{"formula": "4H-SiC", "sg": "P63mc", "case": "Co on Si's site, 4H polytype, charge -1, spin 2, on the hexagonal site of Si, about Cs symmetry, nucleus: C with 4 Si at 1.88 to 1.89 Å, 4.75 Å from the atom with the most spin, mean of 3 alike", "xc": "HSE06 hybrid DFT", "remark": "the ground state is unsure", "isotropic HFCC for ¹³C [MHz]": 2.89, "¹³C anisotropic hyperfine parameter b (A∥ = a + 2b) [MHz]": 0.58, "spin density integrated over the atom's Voronoi cell [electrons]": 0.018, "s-projected spin magnetization within the atom's PAW sphere [electrons]": 0.002, "spin-up minus spin-down p occupation in the atom's PAW sphere [electrons]": 0.009}